DFT results

## clean TiN(100) vs. a-SiO2 with 4.1 OH/nm², initial uptake of MoOF4 after the inhibitor (dimethylamino)trimethylsilane (100 Pa; a full layer wherever it stays), precursor at 10 Pa
transition-state theory on rev-vdW-DF2//r²SCAN+rVV10 (no better than guessing on published processes) results
remark: this method missed its lab check on sticking probabilities; first steps on ideal surfaces, not a film's selectivity; one patch of a glass that a learned potential made; the slab has a lower form; this approach missed its lab check on selectivity
log10 of the uptake rate on TiN(100) over that on SiO2 (250 °C): 13.9